Calculated properties

| Crystal | Space group | System | Method | Remark | Electron work function [eV] |
|---|---|---|---|---|---|
| CoAgAl2 | P4/mmm | (1 1 0)-oriented surface, film thickness 4.0 Å | DFT (LDA) | doubtful | 4.82 |
| LiC6 | P6/mmm | (10-10) surface, 3.7 Å film | optB88-vdW | - | 6.55 |